Calculated properties

| formula | system | theory | remark | activation barrier (from the adsorbed state) [eV] | transition-state energy (relative to the separated reactants) [eV] | reverse barrier (from an intermediate) [eV] | overall barrier (largest rise from any state to a later one, desorption included) [eV] |
|---|---|---|---|---|---|---|---|
| low-cristobalite SiO2(101) carrying 4.9 single (Q³) SiOH groups per 100 Å² | reaction O-SnI3* + H2O → O-SnI2(OH)* + HI (co-reactant's ligand exchange; following O-H* + SnI4 → O-SnI3* + HI; the grafted Sn is bonded to one O of the surface), simulation box cross-sectional area: 1.63 nm2 | HSE06-D3(BJ)//r2SCAN+rVV10 with a ωB97M-V cluster correction | r2SCAN+rVV10 missed its lab check on barriers; the saddle may be that of another motion | 1.24 | 0.45 | 0.27 | 1.52 |